Simulation summary

Within rev-vdW-DF2, the reaction Pt(PF3)2* → Pt(PF3)* + PF3* on Si-terminated PtSi(011) (axes b < a < c) precovered with 10.1 Si per nm² (lateral cell area: 1.58 nm²) is found to have a stretched Pt-P bond length in the TS geometry (bond breaking) of 2.94 Å, a ν_imag of the transition state (magnitude, slab frozen) of 52 cm^-1, a net adsorbate charge at the transition state from Bader analysis of -0.96 e and a zero-point energy contribution to the forward activation barrier of -0.03 eV.